First-principles data

Q: What does r2SCAN give for a fluorine interstitial (F_i) in monoclinic hafnium dioxide (P21/c) (in the q = -1 charge state) (remark: such values missed their lab check, which had only other elements; the frozen core may make Hf's shifts 10 to 20% too large)?
A: The initial-state Hf 4f binding-energy shift from the perfect crystal (one atom 4.4 Å from the defect's centre) is -0.29 eV.